MoO2Cl2 adsorbed on a full inhibitor layer of pivalic acid (bound by tBuCOOH → C5H9O2* + ½ H2; 3.9 per nm²), less one molecule per cell, on bare TiN(100) slab (1.78 nm² cell) was studied in transition-state theory on optB88-vdW//r²SCAN+rVV10 (remark: not checked against measurements; it binds more strongly between the inhibitors; the adsorbed precursor is ionized, so this holds only at about one per cell; with estimated vibrations), where its Arrhenius activation energy of molecular desorption at 400 °C equals 0.65 eV, its log10 of the rate coefficient for molecular desorption in s⁻¹ at 250 °C equals 10.1, its log10 of the rate coefficient for molecular desorption in s⁻¹ at 400 °C equals 11.6 and its log10 of the rate coefficient for molecular desorption in s⁻¹ at 550 °C equals 12.4. Within transition-state theory on ωB97M-V//r²SCAN+rVV10, 3-hexyne adsorbed on amorphous Si3N4 surface with 4.3 NH2 nm⁻² and 4.3 NH nm⁻² (1.16 nm² cell) (remark: not checked against measurements; one patch of a glass that a learned potential made; the slab has a lower form) is found to have an Arrhenius activation energy of molecular desorption at 250 °C of 0.71 eV, a log10 of the rate coefficient for molecular desorption in s⁻¹ at 150 °C of 8.4, a log10 of the rate coefficient for molecular desorption in s⁻¹ at 250 °C of 10.0, a log10 of the rate coefficient for molecular desorption in s⁻¹ at 350 °C of 11.1 and a log10 of the rate coefficient for molecular desorption in s⁻¹ at 450 °C of 11.9. Within transition-state theory on r²SCAN+rVV10, (2,4-dimethylpentadienyl)(ethylcyclopentadienyl)ruthenium adsorbed on a full inhibitor layer of acetylacetone (enol) (bound by Hacac → C5H7O2* + ½ H2; 2.5 per nm²) on bare Ru(0001) slab (1.57 nm² cell) (remark: not checked against measurements; with estimated vibrations) is found to have an Arrhenius activation energy of molecular desorption at 250 °C of 0.87 eV, a log10 of the frequency factor for molecular desorption in s⁻¹ at 250 °C of 18.9, a log10 of the rate coefficient for molecular desorption in s⁻¹ at 150 °C of 8.5, a log10 of the rate coefficient for molecular desorption in s⁻¹ at 250 °C of 10.5 and a log10 of the rate coefficient for molecular desorption in s⁻¹ at 350 °C of 11.8. Within transition-state theory on rev-vdW-DF2//r²SCAN+rVV10, trimethylaluminium adsorbed on a full inhibitor layer of acetic acid (bound by AcOH + OH* → C2H3O2* + H2O; 3.4 per nm²) on amorphous SiO2 surface bearing 4.1 OH groups per nm² (1.45 nm² cell) (remark: not checked against measurements; one patch of a glass that a learned potential made; the slab has a lower form; with estimated vibrations) is found to have an Arrhenius activation energy of molecular desorption at 250 °C of 1.03 eV, a log10 of the rate coefficient for molecular desorption in s⁻¹ at 150 °C of 6.6, a log10 of the rate coefficient for molecular desorption in s⁻¹ at 250 °C of 8.9 and a log10 of the rate coefficient for molecular desorption in s⁻¹ at 350 °C of 10.5. Within transition-state theory on optB88-vdW//r²SCAN+rVV10, bis(ethylcyclopentadienyl)ruthenium adsorbed on a full inhibitor layer of (dimethylamino)trimethylsilane (bound by SiMe3(NMe2) + H* → SiC3H9* + C2H7N; 3.4 per nm²), less one molecule per cell, on amorphous TiO2 with 4.1 OH per nm² (1.46 nm² cell) (remark: not checked against measurements; one patch of a glass that a learned potential made; with estimated vibrations) is found to have an Arrhenius activation energy of molecular desorption at 250 °C of 1.10 eV, a log10 of the rate coefficient for molecular desorption in s⁻¹ at 150 °C of 5.1, a log10 of the rate coefficient for molecular desorption in s⁻¹ at 250 °C of 7.7 and a log10 of the rate coefficient for molecular desorption in s⁻¹ at 350 °C of 9.3. Within transition-state theory on r²SCAN+rVV10, trimethylaluminium adsorbed on bare Cu(111) slab (0.88 nm² cell) is found to have an Arrhenius activation energy of molecular desorption at 250 °C of 1.02 eV, a log10 of the frequency factor for molecular desorption in s⁻¹ at 250 °C of 17.0, a log10 of the rate coefficient for molecular desorption in s⁻¹ at 150 °C of 4.9, a log10 of the rate coefficient for molecular desorption in s⁻¹ at 250 °C of 7.2, a log10 of the rate coefficient for molecular desorption in s⁻¹ at 350 °C of 8.8 and a log10 of the rate coefficient for molecular desorption in s⁻¹ at 450 °C of 9.9. MoOCl4 adsorbed on a full inhibitor layer of 3-hexyne (bound by hexyne → C6H9* + ½ H2; 3.3 per nm²) on bare Mo(110) (1.54 nm² cell) was studied in transition-state theory on optB88-vdW//r²SCAN+rVV10 (remark: not checked against measurements; the adsorbed precursor is ionized, so this holds only at about one per cell; with estimated vibrations), where its Arrhenius activation energy of molecular desorption at 400 °C equals 1.67 eV, its log10 of the rate coefficient for molecular desorption in s⁻¹ at 250 °C equals 0.5, its log10 of the rate coefficient for molecular desorption in s⁻¹ at 400 °C equals 4.1 and its log10 of the rate coefficient for molecular desorption in s⁻¹ at 550 °C equals 6.4. RuO4 adsorbed on H-terminated Si(100)-(2×1), one H per surface dimer atom (1.18 nm² cell) was studied in transition-state theory on HSE06-D3(BJ)//r²SCAN+rVV10 (remark: not checked against measurements; a lower, reacted state exists; an electron probably moves on adsorption), where its Arrhenius activation energy of molecular desorption at 250 °C equals 0.23 eV, its log10 of the rate coefficient for molecular desorption in s⁻¹ at 150 °C equals 12.3 and its log10 of the rate coefficient for molecular desorption in s⁻¹ at 250 °C equals 12.9. Tricarbonyl(trimethylenemethane)ruthenium adsorbed on clean (001) surface of C54-TiSi2 (1.57 nm² cell) was studied in transition-state theory on optB88-vdW//r²SCAN+rVV10 (remark: not checked against measurements; the slab has a lower form), where its Arrhenius activation energy of molecular desorption at 250 °C equals 2.65 eV, its log10 of the rate coefficient for molecular desorption in s⁻¹ at 150 °C equals -10.8, its log10 of the rate coefficient for molecular desorption in s⁻¹ at 250 °C equals -4.7, its log10 of the rate coefficient for molecular desorption in s⁻¹ at 350 °C equals -0.6 and its log10 of the rate coefficient for molecular desorption in s⁻¹ at 450 °C equals 2.3. MoO2Br2 adsorbed on amorphous Al2O3 surface bearing 7.2 OH groups per nm² (1.11 nm² cell) was studied in transition-state theory on HSE06-D3(BJ)//r²SCAN+rVV10 (remark: not checked against measurements; includes a surface proton's move; one patch of a glass that a learned potential made; the slab has a lower form), where its Arrhenius activation energy of molecular desorption at 250 °C equals 1.79 eV, its log10 of the rate coefficient for molecular desorption in s⁻¹ at 150 °C equals -3.0, its log10 of the rate coefficient for molecular desorption in s⁻¹ at 250 °C equals 1.1, its log10 of the rate coefficient for molecular desorption in s⁻¹ at 350 °C equals 3.8 and its log10 of the rate coefficient for molecular desorption in s⁻¹ at 450 °C equals 5.8. Tetrakis(tert-butoxo)hafnium adsorbed on a full inhibitor layer of (dimethylamino)trimethylsilane (bound by SiMe3(NMe2) + H* → SiC3H9* + C2H7N; 2.5 per nm²), less one molecule per cell, on amorphous HfO2 surface bearing 6.7 OH groups per nm² (1.19 nm² cell) was studied in transition-state theory on r²SCAN+rVV10 (remark: not checked against measurements; crowded by its periodic images; one patch of a glass that a learned potential made; with estimated vibrations), where its Arrhenius activation energy of molecular desorption at 250 °C equals 1.15 eV, its log10 of the frequency factor for molecular desorption in s⁻¹ at 250 °C equals 20.8, its log10 of the rate coefficient for molecular desorption in s⁻¹ at 150 °C equals 7.1, its log10 of the rate coefficient for molecular desorption in s⁻¹ at 250 °C equals 9.8 and its log10 of the rate coefficient for molecular desorption in s⁻¹ at 350 °C equals 11.5. Within transition-state theory on optB88-vdW//r²SCAN+rVV10, MoCl5 adsorbed on a full inhibitor layer of butanoic acid (bound by nPrCOOH → C4H7O* + O* + ½ H2; 4.0 per nm²), less one molecule per cell, on bare W(110) slab (1.48 nm² cell) (remark: not checked against measurements; with estimated vibrations) is found to have an Arrhenius activation energy of molecular desorption at 400 °C of 2.76 eV, a log10 of the rate coefficient for molecular desorption in s⁻¹ at 250 °C of -7.9, a log10 of the rate coefficient for molecular desorption in s⁻¹ at 400 °C of -2.0 and a log10 of the rate coefficient for molecular desorption in s⁻¹ at 550 °C of 1.8.